Simulation summary

With r²SCAN+rVV10, we obtain for a (010)-oriented surface of monoclinic TaHfSr₂O₆ (P2₁/c) a surface energy γ of 1.51 J/m^2.